GaTaO₄ [C2/m, monoclinic] by r²SCAN → ∂E_g/∂p 11.2 meV/GPa, computed ∂E_g/∂(ln V) -2.10 eV, computed derivative of the smallest direct gap with respect to ln V -2.60 eV, modulus of hydrostatic compression 188 GPa
Rb3BaPu2O9 [Cm] by r²SCAN+U → Pu 5f orbital occupancy per atom 4.7, mean energy of the filled plutonium 5f states measured from the valence band edge -2.38 eV, O 2p orbital occupancy per atom 4.7, mean energy of the filled oxygen 2p states measured from the valence band edge -2.47 eV
Ti₅NiRh₄ [P4/mmm, tetragonal] by r²SCAN → Ti-3d N(E_F) per eV per Ti atom 1.28, Ni-3d N(E_F) per eV per Ni atom 0.72, Rh-4d N(E_F) per eV per Rh atom 0.70
Ti₂NbS₆ [C2/m, monoclinic] by r²SCAN+rVV10 → worst-axis resistivity scaling figure of merit ρ_0 × λ 134 ×10⁻¹⁶ Ω m²
CeNiNpS₄ [P2₁/m, monoclinic] by r²SCAN → V/N 20 Å3/atom
Ba₄Np₃S₁₀ [I4/mmm, tetragonal] by r²SCAN+rVV10 → V/N 29 Å3/atom
Rb₃BAs₂ [C2/c, monoclinic] by r²SCAN+rVV10 → avg. Bader vol. (Rb) 30.4 Å3, avg. Bader vol. (B) 16.1 Å3, avg. Bader vol. (As) 46.6 Å3
Fe₃Cu [Cmmm, orthorhombic] by r²SCAN → avg. Bader vol. (Fe) 11.6 Å3, avg. Bader vol. (Cu) 12.1 Å3
LaPd₇Bi₂ [I4/mmm, tetragonal] by r²SCAN → formation enthalpy -0.4 eV atom⁻¹
Mg₆ZnFeO₈ [P4/mmm, tetragonal] by r²SCAN+U → m_e* in the ab plane 0.36 m_e, electron m* (∥ c) 0.40 m_e
RaGdFe₂O₅ [P4/mmm, tetragonal] by r²SCAN+U → average Ra Bader charge 1.59 e, average Gd Bader charge 2.15 e, average Fe Bader charge 1.59 e, average O Bader charge -1.38 e
Au7ZnIn2Sb2 [I4/mmm] by r²SCAN → avg. Bader vol. (Au) 22.0 Å3, avg. Bader vol. (Zn) 11.8 Å3, avg. Bader vol. (In) 24.7 Å3, avg. Bader vol. (Sb) 25.1 Å3